Calculated properties

compound & symmetry & functional & result \\
\hline
melilite-type Ca2ZnGe2O7 & - & r²SCAN & bulk-to-shear modulus ratio 4.81; speed of longitudinal sound waves 5.25 km/s; shear wave velocity 2.12 km/s; average sound velocity 2.40 km/s; Debye temperature 299 K; κ_min 0.93 W m-1 K-1 \\
RhPdP & P4/nmm, No. 129 & r²SCAN & interband contribution to ε_2 at 3 eV 14; interband contribution to ε_2 at 5 eV 8.0 \\
Tl6SeBr2Cl2 & C2/m, No. 12 & r²SCAN+rVV10 & enthalpy of formation -0.86 eV atom⁻¹ \\
Sr2Al(CO3)F5 & P21/c & r²SCAN & mean Bader charge on strontium atoms 1.73 e; mean Bader charge on aluminum atoms 2.63 e; mean Bader charge on carbon atoms 2.37 e; mean Bader charge on oxygen atoms -1.36 e; mean Bader charge on fluorine atoms -0.88 e \\
AgBiO3 & C2/m, No. 12 & r²SCAN & Bi–O nearest-neighbor distance 2.12 Å; Ag–O nearest-neighbor distance 2.28 Å \\
YScMn2Si2 & P4mm, No. 99 & r²SCAN & R(450 nm) 44 %; R(550 nm) 48 %; R(633 nm) 50 %; R(650 nm) 50 % \\
HgH2P4O12 & P21/c, No. 14 & r²SCAN & energy above the convex hull 4 meV atom⁻¹; cohesive energy 4.66 eV atom⁻¹; mass density 3.57 g/cm³; formation energy with SOC -1.883 eV atom⁻¹ \\
SrNi2Sn & R-3m, No. 166 & r²SCAN & ħω_p (intraband, unscreened) 5.20 eV; minimum principal-axis bare plasma energy ħω_p,min 2.16 eV; lowest plasmon excitation energy 12.01 eV; solar absorptance α_s (opaque) 45 %; fraction of daylight transmitted by a 10-nm-thick film 37 %; width of the photon-energy range with hyperbolic dispersion 0.62 eV \\